Computed values

When the ordered Ba0.5Sr0.5Cl2 (101) surface (P4/mmm) (film thickness 4.1 Å) is calculated with DFT (PBEsol), the calculated Eg^dir is 4.995 eV. When SiGeO4 (I-4m2) is calculated with DFT (PBE), the calculated band gap Eg is 4.06 eV. We ran DFT-LDA on a (110) film of ScSe (about 12 Å thick, with S for the outermost Se) and found that its E_vac − EF is 3.24 eV. We ran PW91 on the TaNb2Ru9 (0001) surface (P-3m1) (film thickness 6.7 Å) (remark: doubtful: it includes the strain energy of another functional's geometry) and found that its specific surface energy is 2.42 J/m2.